Computed values

crystal, system, method, Bader charge of Mo (ground state) [e], "Bader charge of Mo (with the core hole, counting its charge) [e]", range of the initial-state Mo 3d5/2 shifts over the like atoms (highest less lowest) [eV]
clean Mo(110), "surface Mo atom (bonded to 10 Mo, and to O of the adsorbate; 0.1 Å above the adsorbate-free surface's top heavy atom; one of 2 alike) beside intact adsorbed MeCHO, areal coverage of 0.89 per square nanometer", r²SCAN on r²SCAN+rVV10 geometries, 0.23, -0.20, 0.14